DFT results

r²SCAN gives La6Ag3N in P21/c an average atomic basin volume of lanthanum from Bader analysis of 28.9 Å³, an average atomic basin volume of silver from Bader analysis of 35.0 Å³ and an average atomic basin volume of nitrogen from Bader analysis of 15.5 Å³. r²SCAN gives ScHfPt in Pnma an Im ε_inter at ħω = 3 eV of 11 and an Im ε_inter at ħω = 5 eV of 13. r²SCAN gives Zr3PdPt2ZnIn2 in Amm2 (remark: metallic, and in good metals electrons carry most of the heat) a bulk/shear modulus ratio of 2.24, a longitudinal speed of sound of 4.70 km/s, a shear-wave speed cs of 2.49 km/s, an average sound speed v_avg of 2.78 km/s, a ΘD of 311 K and a minimum lattice thermal conductivity of 0.76 W/(m K). r2SCAN+rVV10 predicts that LaSe2 in Pma2 has an energy above the hull (EAH) of 7 meV/atom, an E_coh of 5.25 eV atom⁻¹ and a crystal density of 6.35 g cm⁻³. HSE gives TlAlSiO4 in Pnma a calculated minimum direct band gap of 4.87 eV, a calculated energy gap including spin-orbit interaction of 4.62 eV and a calculated lowest direct bandgap including spin-orbit interaction of 4.66 eV. r²SCAN predicts that Sc2IrGa in P4/mmm has a DOS at the Fermi level (SOC included) of 0.55 per eV per atom. r²SCAN gives Mg2Pd3Au2 in C2/m a real dielectric function ε1(633 nm) of -5.6 and an ε2 at 633 nm of 13. r²SCAN predicts that MnIr5Al4 in P4/mmm has an elastic stiffness constant C11 of 408 GPa, an elastic stiffness constant C12 of 165 GPa, an elastic stiffness constant C13 of 162 GPa, an elastic stiffness constant C33 of 393 GPa, an elastic stiffness constant C44 of 144 GPa and an elastic stiffness constant C66 of 144 GPa. r²SCAN gives Sr2RhSn8 in P4/mmm a calculated energy gap including spin-orbit interaction of 0.00 eV. r2SCAN+rVV10 gives CsK2OI in P4/mmm a conduction-band density-of-states effective mass of 0.38 m_0, a Nc at 300 K of 5.8e+18 cm^-3, an energy of the next conduction band above the lowest one of 0.33 eV, a hole effective mass of 1.1 m_0, a mdh* of 3.9 m_0 and a 300 K effective density of valence-band states NV of 1.9e+20 cm^-3. r²SCAN gives Mg8RhAu2 in C2/m a DOS at the Fermi level (SOC included) of 0.35 per eV per atom. r2SCAN+U predicts that Bi4CoFe3O8(AsO4)4 in P-1 has an E_f of -1.3 eV atom⁻¹. r²SCAN gives YAu2Ge in Cmcm a plasma frequency ωp of 3.71 eV, an rms band velocity at the Fermi level of 5.27 ×10⁵ m/s, a product of resistivity and mean free path of 20.5 ×10⁻¹⁶ Ω m², a lowest Drude plasma frequency of 2.89 eV, a ħω_p (max) of 4.81 eV and a product of resistivity and electron mean free path along the most favourable axis of 13.2 ×10⁻¹⁶ Ω m². r2SCAN+rVV10 gives zinc-blende mercury telluride a solar absorptance at zero transmittance of 64 %, a T_lum (film thickness 10 nm) of 36 % and a mean interband ε″ (800–2500 nm) of 4.8. r²SCAN predicts that Dy3NSe3 in Pnma (remark: 4f levels left out) has a band gap pressure coefficient of -59.5 meV/GPa, a calculated bandgap volume deformation potential αV of 3.85 eV, a calculated V(∂Eg^dir/∂V) of 3.85 eV and a K of 64.7 GPa. r²SCAN predicts that ZrMoSb4 in Cm has a plasma frequency ωp of 0.47 eV, an rms band velocity at the Fermi level of 2.27 ×10⁵ m/s, a product of resistivity and mean free path of 563 ×10⁻¹⁶ Ω m², a lowest Drude plasma frequency of 0.31 eV, a ħω_p (max) of 0.65 eV and a product of resistivity and electron mean free path along the most favourable axis of 325 ×10⁻¹⁶ Ω m².